First-principles data

β-trisilicon tetranitride, complex of H in an interstitial position and a B-on-Si substitution, net magnetization 0 μB (q = 0), 1 μB (q = -1), metastable geometry for q = -1 by HISS (remark: it has rearranged away from the named sites; one charge is never the lowest (negative U); one vibration describes it poorly; such values missed their lab check) => dimensionless Huang–Rhys coupling constant S for the defect relaxing in charge state 0 from its charge -1 geometry 16, accepting-mode phonon energy ħΩ for charge state 0, along the 0/-1 configuration coordinate 98 meV, dimensionless Huang–Rhys coupling constant S for the defect relaxing in charge state -1 from its charge 0 geometry 11, accepting-mode phonon energy ħΩ for charge state -1, along the 0/-1 configuration coordinate 103 meV, full width at half maximum of the emission band at 0 K for hole capture at charge -1 0.71 eV
the reaction CH3* + O* → CH2* + OH* on Ru(0001) by harmonic transition-state theory on RPBE//rev-vdW-DF2 => log10 of the forward rate constant in s⁻¹ at 200 °C, per site at unit coverages -1.9, log10 of the forward rate constant in s⁻¹ at 300 °C, per site at unit coverages 0.7, log10 of the forward rate constant in s⁻¹ at 400 °C, per site at unit coverages 2.6, log10 of the reverse rate constant in s⁻¹ at 300 °C, per site at unit coverages 5.0
4H-carborundum, complex of a Si-site vacancy and a N-on-C substitution, 4H polytype, charge state -1, S = 1, at the hexagonal C and quasi-cubic Si sites, approximately Cs symmetry by DD-PBE0 on HSE06 geometries => total carbon spin population 1.88 electrons, total nitrogen spin population 0.00 electrons, total silicon spin population 0.12 electrons
Σ33 (225)[1-10] symmetric tilt grain boundary in rock-salt TiN by r2SCAN (remark: not checked against measurements) => W_sep (work of separation) 2.68 J/m2
2×1-reconstructed clean Si(001) surface at −3.0% biaxial in-plane strain, reaction Sb (adatom) + Si (top layer) → Sb (top layer) + Si (adatom) (an adatom's exchange into the top layer), 2.22 nm² surface cell by r2SCAN+rVV10 (remark: not checked against measurements) => activation energy 1.19 eV, backward reaction barrier 1.31 eV
rock-salt lanthanum monotelluride, structure optimized with r2SCAN by r2SCAN (remark: without dispersion, so weakly bound layers or chains may lie too far apart) => ρ₀λ figure of merit in the constant-mean-free-path approximation 14.1 ×10⁻¹⁶ Ω m²
amorphous silicon oxycarbide with 9% C and no H (modelled as Si42C10O64), reaction Si-O + HCl → Si-Cl + H-O of one molecule with one Si-O bond, at one 1.67 Å bond picked as typical, with the attacked Si bonded to 3 O and 1 C, and the leaving O to 2 Si at an angle of 131° to the bond, at the transition state by r2SCAN+rVV10 (remark: the glass is a bond-switching model) => Bader effective charge of the Si being attacked 2.99 e, q_Bader(leaving O) -1.54 e, Bader charge of the chlorine from the molecule -0.66 e, net Bader charge on the transferring H 0.65 e
clean α-Al2O3(0001), S atom (bonded to H and C, and to Al of the surface) of intact adsorbed MeSH, θ = 0.73 nm⁻² by r2SCAN ΔSCF on r2SCAN+rVV10 geometries (remark: its lab check passed, but had no case like this) => S 2p3/2 binding energy (referenced to the vacuum level of the adsorbate-free surface, calibrated to one measured line) 170.16 eV
interstitial O in amorphous In2O3, charge -1, with O bonded to In at 2.13 Å, In at 2.19 Å, In at 2.39 Å, In at 2.39 Å by r2SCAN (remark: a learned potential made the glass) => q_Bader of that O -1.06 e
an isolated pair of neutral Te and La atoms, lowest electronic state found, spin-unrestricted by scalar-relativistic r2SCAN => ⟨S²⟩ at 0.8 Å 3.77, ⟨S²⟩ at 0.9 Å 4.81, ⟨S²⟩ at 1 Å 3.77, ⟨S²⟩ at 1.1 Å 3.76, ⟨S²⟩ at 1.2 Å 0.75, ⟨S²⟩ at 1.3 Å 3.76
gaseous RuCl(OH)⁺, quartet, cation of: chloro(hydroxo)ruthenium by PBE0-D3(BJ)//ωB97X-D3(BJ) => ΔE_elec(sextet − quartet) 0.26 eV
TiO2/HfO2 superlattice (rutile phase, (110) stacking), 2 then 1 cation planes per repeat, cell relaxed to zero stress and then held fixed, P-1 symmetry, axes referred to ideal rutile with a ≤ b, one domain, 0 K by PBEsol (remark: the same calculation in r2SCAN+rVV10 missed its lab check; the rutile cell can't hold a distortion that may lower it; undoped rutile TiO2 comes out much too soft) => finite-field dielectric constant along the stacking direction between ±1 MV/cm 65.1, induced dipole moment per unit volume perpendicular to the layers at 1 MV/cm 5.68 μC/cm², energy storage density at 1 MV/cm perpendicular to the layers 2.82 J/cm³
the reaction SiF2I2* → SiFI2* + F* on Si-terminated NiSi2(111) by optB88-vdW//rev-vdW-DF2 (remark: not checked against measurements) => reaction energy with each species adsorbed separately -0.88 eV
gaseous c-C4F8O⁻, doublet, much stretched, anion of: octafluorotetrahydrofuran by ωB97X-D3(BJ) => maximum Hirshfeld spin population on a single F atom 0.30, minimum C atomic spin population (Hirshfeld) 0.01, maximum Hirshfeld spin population on a single C atom 0.41, Hirshfeld ρ_s(O) 0.02
reaction AlCl(NCO)(g) + e⁻ → AlCl(g) + NCO⁺(g) + 2e⁻ by PBE0-D3(BJ)//ωB97X-D3(BJ) (remark: not checked against measurements) => thermochemical onset at 0 K 14.97 eV
TiN(001)/a-ZrO2/TiN(001) stack, O atom (bonded to 1 Ti at 2.07 Å and 3 Zr at 2.11 to 2.16 Å; 2.0 Å into the amorphous ZrO2 from the electrode's outer plane) in a stack by r2SCAN ΔSCF (remark: atoms' shifts narrowly missed their lab check; one small model of the interface; the stack has a lower, rebuilt form; the oxide's binding energies are probably too high) => O 1s binding energy relative to the Fermi level, calibrated to one measured line 531.09 eV
an isolated pair of neutral Si and Hf atoms, lowest electronic state found, classical scattering by the repulsive part of the potential, by centre-of-mass energy by scalar-relativistic MP2 (remark: not checked against measurements; less sure, as one determinant describes the pair poorly) => MTCS at 100 eV 3.93 Å², MTCS at 300 eV 2.40 Å², MTCS at 1000 eV 1.23 Å²
gas-phase abstraction pathway from SiH2Cl2 + SiH3 to SiH2Cl + SiH3Cl by ωB97M-V//ωB97X-D3(BJ) => Eckart-barrier tunneling enhancement factor at the highest saddle point at 100 °C 1, Eckart-barrier tunneling enhancement factor at the highest saddle point at 200 °C 1, Eckart-barrier tunneling enhancement factor at the highest saddle point at 300 °C 1, Eckart-barrier tunneling enhancement factor at the highest saddle point at 400 °C 1
Mo adatom on free-standing monolayer phosphorene by rev-vdW-DF2 => lowest-energy charge state for a mid-gap Fermi level 0.00 e
molybdenum (Im-3m), diffusion of the Ga_{Mo}-V_{Mo} complex, path: the lowest for long-range travel by PBEsol => diffusion barrier 1.45 eV
gas-phase reaction Co(CO)2(NO)(NMe3) → Co(CO)(NO)(NMe3) + CO by a collision-limit estimate on r2SCAN-D4//PBE0-D3(BJ) (remark: not checked against measurements; the functionals disagree widely; the program warned about an electronic state) => log10 of an upper bound on the high-pressure rate constant in s⁻¹ at 200 °C -0.3, log10 of an upper bound on the high-pressure rate constant in s⁻¹ at 300 °C 3.0, log10 of an upper bound on the high-pressure rate constant in s⁻¹ at 400 °C 5.3
the reaction CH3CHC* → CH2CHC* + H* on Mo/N-terminated β-Mo2N(001) by harmonic transition-state theory on optB88-vdW//rev-vdW-DF2 (remark: the same calculation in rev-vdW-DF2 missed its lab check on barriers) => lg(k_fwd/s⁻¹) at 200 °C 5.4, lg(k_fwd/s⁻¹) at 300 °C 6.7, lg(k_fwd/s⁻¹) at 400 °C 7.6
P21/c-HfO2, lattice-matched to the polar phase's (111) plane under 0% biaxial strain, in its own preferred orientation by energy by HSE06 on r2SCAN+rVV10 geometries (remark: not checked against measurements; the monoclinic phase is strongly distorted) => energy of the highest filled state with respect to the polar Pca2_1 film's, with the anions as the alignment reference -0.15 eV, CBO with respect to the polar Pca21 film, aligned at the anions 0.01 eV
clean W(110), tricarbonyl(cycloheptatriene)molybdenum adsorbed on a full inhibitor layer of trimethoxy(propyl)silane (bound by Si(nPr)(OMe)3 → SiC5H13O2* + CH2O* + ½ H2; 2.0 per nm²), less one molecule per cell,, 1.48 nm² supercell by r2SCAN+rVV10 (remark: not checked against measurements; the adsorbed molecule has taken so much charge that it has all but reacted; the reference layer relaxed to a lower form) => energy change on adsorption of the intact molecule (negative if bound) -5.63 eV